formula  case  method  remark  result
gaseous Ni(NH2NH)Cl  -  ωB97M-V//ωB97X-D3(BJ)  a ground state's spin is unsure  spin multiplicity M of the ground electronic state 3
gaseous ReMe3⁻  anion of: trimethylrhenium  ωB97M-V//ωB97X-D3(BJ)  -  spin multiplicity of the lowest electronic state 4
gaseous Rh(acac)(C4H6)⁺  cation of: (acetylacetonato)(butadiene)rhodium  ωB97M-V//ωB97X-D3(BJ)  -  spin multiplicity of the lowest electronic state 2
gaseous InHEt⁻  anion of: ethylhydridoindium  ωB97M-V//ωB97X-D3(BJ)  -  spin multiplicity of the lowest electronic state 1
gaseous RuH2Cl  name: chlorodihydridoruthenium  ωB97M-V//ωB97X-D3(BJ)  a species has a lower, rearranged form  spin multiplicity of the lowest electronic state 2
gaseous VI⁻  anion of: vanadium monoiodide  ωB97M-V//ωB97X-D3(BJ)  a ground state's spin is unsure  spin multiplicity of the lowest electronic state 4
gaseous Si(vinyl)F  name: fluoro(vinyl)silicon  ωB97M-V//ωB97X-D3(BJ)  -  spin multiplicity of the lowest electronic state 1
gaseous PbO  name: lead monoxide  ωB97M-V//ωB97X-D3(BJ)  -  spin multiplicity of the lowest electronic state 1